1. Ba3ZnSb2O9 (space group P63/mmc), Zn migration by the vacancy mechanism, charge: 2, path: the easiest: r²SCAN on a learned potential's paths E<sub>mig</sub> 4.62 eV